Calculated properties

According to r2SCAN molecular dynamics, the recoil ejection of Mg from the surface of uncovered MgO(100) substrate (50° off-normal (outward) kick at a random open azimuth to the Mg with 5 Mg-O bonds to the surface, height 0.04 Å below the highest atom, 18.21 eV, one trajectory, 1.41 nm² cell, 0 K) has an outward z-displacement of Mg at time 60.93 fs of 3.53 Å, an outward z-displacement of Mg at time 80.39 fs of 4.03 Å and an outward z-displacement of Mg at time 106.52 fs of 4.51 Å.